DFT results

Calculations on a Zn atom (bonded to 4 O; 3.56 Å from the defect) at interstitial H (charge +1; as a hydroxyl; nearest metals In at 2.6 Å, Zn at 2.6 Å, Ga at 2.7 Å, In at 2.8 Å and Zn at 2.8 Å) in amorphous InGaZnO₄ with a low mass density of 5.24 g cm⁻³ with DFT-r2SCAN (remark: not checked against measurements; a learned potential made the glass; without the cell's charged background, about 0.2 eV higher per unit of positive charge; with the core hole its sign may differ) yield an initial-state Zn 1s core-level binding energy shift relative to the Zn average in the defect-free film of -0.34 eV and an initial-state zinc 1s core-electron binding energy minus that of the same atom without the defect of 0.04 eV.